Computed values

SrMg2GeSi [I4mm] | r2SCAN | volume: 22.9 Å3/atom
Nb12Bi3Sb [Pmmm, orthorhombic] | r2SCAN | 11 component of the elastic stiffness tensor in Voigt notation: 312 GPa | 12 component of the elastic stiffness tensor in Voigt notation: 101 GPa | 13 component of the elastic stiffness tensor in Voigt notation: 102 GPa | 22 component of the elastic stiffness tensor in Voigt notation: 312 GPa | 23 component of the elastic stiffness tensor in Voigt notation: 101 GPa | 33 component of the elastic stiffness tensor in Voigt notation: 311 GPa
La2AuGe [Fm-3m, cubic] | r2SCAN | on-site magnetic moment m_La: 0.20 Bohr magnetons | on-site magnetic moment m_Au: 0.07 Bohr magnetons | on-site magnetic moment m_Ge: -0.05 Bohr magnetons
Sc4RuCu2Al [R-3m, rhombohedral], 99Ru Mössbauer parameters | r2SCAN | δ(Ru) relative to metallic Ru: 0.22 mm/s | signed quadrupole coupling constant (QCC) of Ru: 0.18 mm/s | V_zz at the Ru nucleus: 2.34 ×10²¹ V/m² | asymmetry parameter of the electric field gradient at Ru: 0.00